Calculated properties

Calculations on an O atom (bonded to 3 In and 1 Ga; 3.11 Å from the defect) at interstitial H (charge +1; as a hydroxyl; nearest metals In at 2.4 Å, In at 2.6 Å, Ga at 2.9 Å, In at 3.0 Å and Ga at 3.1 Å) in non-crystalline InGaZnO₄ with HSE06 on r²SCAN geometries (remark: such values missed their lab check; a learned potential made the glass) yield a quadrupole coupling C_Q of ¹⁷O of 2.10 MHz.